Calculations on the third transition state in the aqueous cleavage of the Si-O bond of SiF3-OTi(OH)3 (a cluster model of a silicate of Ti) by F⁻ (3 further explicit waters, etchant at 1 mol/L, associative path; at this point: H transfer) with ωB97M-V/SMD//B3LYP-D4 yield a Si-O Wiberg bond order (bond to the leaving group) of 0.54, an intrinsic atomic orbital charge on the central Si of 1.96 e and an intrinsic atomic orbital charge on the leaving O of -0.81 e.